Crystal	Symmetry	Functional	Overall uniaxial spin fraction at the conduction band minimum in r²SCAN [%]	r2SCAN VBM valley splitting [meV]
Cs4Pb9	I4mm	r2SCAN with spin-orbit coupling	50	0.000
LuZnPS	P63mc	r2SCAN with spin-orbit coupling	50	0.000
Y3BiS6	Pm	r2SCAN with spin-orbit coupling	88	0.000
LiSnF3	R3m	r2SCAN with spin-orbit coupling	41	0.000
Cs2RbPtAu	P3m1	r2SCAN with spin-orbit coupling	39	0.000